r2SCAN+rVV10 run on TaTiS3Te in P3m1, #156, at 0.5 GPa finished: density of electronic states g(E) within roughly 0.2 eV on either side of the Fermi level = 0.488 states/eV per atom
RPBE run on γ-MoC in P-6m2, at 12 GPa finished: density of electronic states g(E) within roughly 0.2 eV on either side of the Fermi level = 0.212 states/eV per atom, average electron speed at the Fermi level = 5.648 10⁵ m/s
DFT-r2SCAN run on RuFe6 in C2/m, #12, +3% [010] uniaxial strain finished: density of electronic states g(E) within roughly 0.2 eV on either side of the Fermi level = 0.629 states/eV per atom, spin polarization near the Fermi level = -13.35 %, maximum local spin moment = 2.741 Bohr magnetons
LDA+U run on H2CoO2 in P-3m1, -1% biaxial strain in the (0001) plane (remark: doubtful: the average over energy may be far from the value at the Fermi level itself, and can even change the other way) finished: density of electronic states g(E) within roughly 0.2 eV on either side of the Fermi level = 0.883 states/eV per atom
rVV10 run on VHfAs2Cl2 in P2/m, #10, at 0.5 GPa finished: density of electronic states g(E) within roughly 0.2 eV on either side of the Fermi level = 0.467 states/eV per atom, spin polarization near the Fermi level = 31.54 %, maximum local spin moment = 0.953 Bohr magnetons
DFT-r2SCAN run on WMoGe2Si2 in Amm2, #38 (remark: doubtful) finished: density of electronic states g(E) within roughly 0.2 eV on either side of the Fermi level = 0.103 states/eV per atom
revPBE run on ordered Ta0.5Nb0.5P in P-6m2, #187 finished: density of electronic states g(E) within roughly 0.2 eV on either side of the Fermi level = 0.171 states/eV per atom, average electron speed at the Fermi level = 3.666 10⁵ m/s
DFT-PBE run on Sr2TaSnO6 in P4/mmm, #123, at 4.5 GPa (remark: doubtful) finished: density of electronic states g(E) within roughly 0.2 eV on either side of the Fermi level = 0.180 states/eV per atom